r²SCAN gives a pair made of Si-site C and Si-site Mg (C(Si)–Mg(Si)) in α-quartz silicon(IV) oxide (charge -2) a Bader charge on a single Si atom at 3.9 Å from the defect centre of 3.21 e, a Bader charge on a single O atom at 4.2 Å from the defect centre of -1.62 e and a Bader charge on a single Si atom at 4.5 Å from the defect centre of 3.20 e.

r²SCAN gives a Zn atom (bonded to 4 O; 3.51 Å from the defect) at interstitial H (charge -1; as H on metal; nearest metals Zn at 1.8 Å, In at 1.9 Å, Zn at 2.5 Å, In at 3.4 Å and Zn at 3.5 Å) in a-InGaZnO4 cooled at a rate of 3 × 10¹² K/s (remark: not checked against measurements; a learned potential made the glass; usually not the lowest form at this charge; includes a lasting rearrangement of the glass; without the cell's charged background, about 0.2 eV higher per unit of positive charge; with the core hole its sign may differ) an initial-state Zn 1s core-level shift (CLS) from the mean Zn binding energy in the defect-free film of -0.04 eV and an initial-state contribution to the Zn 1s binding energy shift, referenced to the same atom with no defect present of 0.10 eV.